HSE06 gives Na4CdAs2 (R-3m) a theoretical minimum direct band gap of 1.215 eV.
HSE06 gives ZnIn2SnSb4 (I-42m) a theoretical minimum direct band gap of 0.313 eV.